Computed values

trigonal WVC2 [No. 156] was studied in PBEsol, where its ρ equals 9.072 g cm⁻³, its average nearest-neighbour interatomic distance equals 1.955 Å, its lattice constant a equals 3.210 Å, its lattice constant c equals 15.93 Å and its average of the 4 shortest interatomic distances from the V site equals 1.935 Å.
tetragonal NiMgZn2 [No. 123] was studied in PBE, where its heat of formation equals -0.15 eV per atom.